DFT results

DFT-PBEsol predicts that a NiPdV(110) slab (space group Imm2) (10.8 Å film) has a work function Φ of 4.68 eV.